{"formula": "Hf4 S4 Se1 Te3", "sg": "P1, No. 1", "xc": "LDA", "remark": "doubtful: it includes the strain energy of another functional's geometry", "energy of mixing from HfSSe and HfSTe in the C2/m structure [meV/atom]": 4.410}